Calculated properties

W2Ru6SiGe3 (space group #107); r2SCAN; unit cell dimension a 4.126 Å; unit-cell edge length c 19.38 Å; density ρ 12.28 g/cm³; average distance from each atom to its closest neighbor 2.570 Å
Ba2Pd3O5 (space group #65), at 10 GPa; r2SCAN; unit cell dimension a 4.037 Å; cell parameter along the b axis 20.39 Å; unit-cell edge length c 3.535 Å; density ρ 7.692 g/cm³; average distance from each atom to its closest neighbor 2.138 Å; shortest bond length from O to its first coordination sphere 1.993 Å
MgSc2Fe (space group #123), +2% biaxial strain in the (001) plane; r2SCAN; unit cell dimension a 3.215 Å; unit-cell edge length c 7.597 Å; density ρ 3.596 g/cm³; average distance from each atom to its closest neighbor 2.833 Å; shortest bond length from Sc to its first coordination sphere 2.706 Å; distance from scandium to the furthest atom in its first coordination sphere 3.257 Å
BaIrO2 (space group #63), +2% biaxial strain in the (010) plane; r2SCAN; unit cell dimension a 5.800 Å; cell parameter along the b axis 9.285 Å; unit-cell edge length c 5.258 Å; density ρ 8.481 g/cm³; average distance from each atom to its closest neighbor 2.206 Å; shortest bond length from O to its first coordination sphere 2.034 Å
YGe3 (space group #63), at 2 GPa; r2SCAN; unit cell dimension a 3.980 Å; cell parameter along the b axis 20.91 Å; unit-cell edge length c 3.879 Å; density ρ 6.312 g/cm³; average distance from each atom to its closest neighbor 2.590 Å
BaSrAl4S4Se4 (space group C222); HSE06; unit cell dimension a 6.083 Å; cell parameter along the b axis 11.02 Å; unit-cell edge length c 11.08 Å; density ρ 3.474 g/cm³; average distance from each atom to its closest neighbor 2.436 Å
InB3N2P2 (space group Pmm2), +3% biaxial strain in the (010) plane; r²SCAN+rVV10; unit cell dimension a 3.156 Å; cell parameter along the b axis 6.648 Å; unit-cell edge length c 5.674 Å; density ρ 3.309 g/cm³; average distance from each atom to its closest neighbor 1.756 Å; shortest bond length from N to its first coordination sphere 1.413 Å
Ti3Te4 (space group #12); r2SCAN; unit cell dimension a 14.38 Å; cell parameter along the b axis 3.844 Å; unit-cell edge length c 7.086 Å; density ρ 6.373 g/cm³; average distance from each atom to its closest neighbor 2.754 Å; conventional unit-cell parameter β 119.5 deg